Simulation summary

At the HSE06 level, the (100) facet of ordered Zr₀.₇₅Ti₀.₂₅N (I4/mmm) (6.7 Å thick film) shows a WF of 2.15 eV.
According to MS-PBEl, a (100) film of FePtNi (about 8 Å thick (on the ordered crystal's own axes), with Pd for the outermost Fe) has a WF of 4.95 eV.
According to r2SCAN, the (10-10) surface of Mg2Ag3In (P-3m1) (4.1 Å film) has a WF of 3.60 eV.
At the PBEsol level, a thin film exposing the (100) face of Ag₄In₅ (~10 Å thick, outermost In replaced by Sn) shows a WF of 4.17 eV.
At the r2SCAN level, a thin film exposing the (111) face of Pd₆Zn₂B (≈9-Å-thick layer with the outermost Pd substituted by Rh, indices in the ordered crystal's lattice basis) shows a WF of 4.80 eV.
At the r2SCAN level, the (100) facet of BaPd₂P₄ (I4/mmm) (6.8 Å thick film) (remark: doubtful) shows a WF of 3.96 eV.
At the SOGGA level, the (10-10) facet of Mo₃Co₃Al₂ (R32) (6.0 Å thick film) shows a WF of 4.56 eV.
At the PBEsol level, the (110) facet of Ta₂Pd₃ (I4/mmm) (4.0 Å thick film) shows a WF of 4.36 eV.
At the mBEEF level, the (10-10) facet of PtAgBi₂ (P-3m1) (7.7 Å thick film) (remark: doubtful) shows a WF of 4.36 eV.
At the PBEsol level, a thin film exposing the (11-20) face of TiCoAl₂ (≈8-Å-thick layer with the outermost Al substituted by Ge, indices in the ordered crystal's lattice basis) shows a WF of 3.92 eV.
At the HSE06 level, the (010) facet of Y₂PdAuAl₄ (Amm2) (4.3 Å thick film) shows a WF of 3.90 eV.
According to PBEsol, the (100) facet of Fe₂Ni₅ (C2/c) (10.9 Å thick film) has a WF of 4.45 eV.
According to r²SCAN+rVV10, the (10-11) surface of V4Cr (R-3m) (6.9 Å film) has a WF of 3.76 eV.
At the WC level, the (110) facet of Y₈FeGa₂ (C2/m) (9.5 Å thick film) shows a WF of 2.48 eV.
According to MGGAC, a thin film exposing the (11-20) face of Y₂C (slab thickness of about 7 Å) has a WF of 2.85 eV.
At the PBEsol level, the (110) facet of Ti₈C₂N₃ (C2/m) (15.3 Å thick film) shows a WF of 3.39 eV.
According to r²SCAN+rVV10, the (101) facet of Ba₂Ag (I4/mmm) (11.7 Å thick film) has a WF of 2.44 eV.
According to r2SCAN, a thin film exposing the (110) face of ZrPd₂In (~9 Å thick, outermost In replaced by Sn) has a WF of 4.10 eV.
At the mBEEF level, the (11-20) facet of ordered HfAs₀.₅P₀.₅ (R3m) (7.3 Å thick film) shows a WF of 4.08 eV.
According to HSE12s, the (10-10) facet of Y₃PtPd₂In₃ (P-62m) (19.7 Å thick film) has a WF of 3.37 eV.
At the HSE06 level, the (010) surface of Y6C2PS3 (C2/m) (11.3 Å film) shows a WF of 2.19 eV.
According to vdW-DF-cx, the (010) surface of AgCu6 (Immm) (5.2 Å film) has a WF of 4.27 eV.
At the r2SCAN level, the (110) facet of LiNi₂Si (Fm-3m) (7.7 Å thick film) shows a WF of 4.04 eV.
According to r2SCAN, the (110) facet of ZrPd₅In₄ (P4/mmm) (7.1 Å thick film) has a WF of 4.38 eV.
At the r²SCAN+SOC level, the (110) surface of Pt5Cu (C2/m) (10.7 Å film) shows a WF of 5.19 eV.
At the LDA level, a (110) film of AuAg8 (about 12 Å thick ({100} on the underlying cubic axes)) shows a WF of 4.68 eV.
At the r2SCAN level, a two-dimensional crystal of SnMoSe₄ shows a WF of 5.52 eV.
At the r2SCAN level, the (010) facet of Nb₂WTiO₈ (Cmmm) (10.3 Å thick film) shows a WF of 4.05 eV.
At the r2SCAN level, a thin film exposing the (11-20) face of Y₃C₂ (slab thickness of about 7 Å) shows a WF of 2.42 eV.
According to BEEF-vdW, a (311) film of IrSn2 (about 8 Å thick, with Pb for the outermost Sn) has a WF of 4.43 eV.
At the PBEsol level, the (100) facet of La₃Fe₂N₃P₂ (I4/mmm) (7.5 Å thick film) shows a WF of 2.90 eV.
At the r2SCAN level, the (101) facet of ZrTa₂Al₄ (I4/mmm) (8.4 Å thick film) shows a WF of 4.51 eV.